Calculated properties

Calculations on HfNbONS2 (#4) with r²SCAN+rVV10 yield a net magnetic moment μ of 0.0 μB per atom.
With r²SCAN, we obtain for Li3CuS8 (#18) a net magnetic moment μ of 0.0 μB per atom.
Calculations on ZrMn2Fe3 (#160) with r²SCAN yield a net magnetic moment μ of 0.0 μB per atom.
With r²SCAN+rVV10, we obtain for Zr3BeAlC4 (#160) a net magnetic moment μ of 0.0 μB per atom.
Calculations on LuYO2S (#156) with r²SCAN yield a net magnetic moment μ of 0.0 μB per atom.
With r²SCAN, we obtain for Pd6PbSn (#123) a net magnetic moment μ of 0.0 μB per atom.
With r²SCAN, we obtain for Rb3C6F2 (P-3m1) a net magnetic moment μ of 0.0 μB per atom.
With r²SCAN, we obtain for Li4PdH4 (#87) a net magnetic moment μ of 0.0 μB per atom.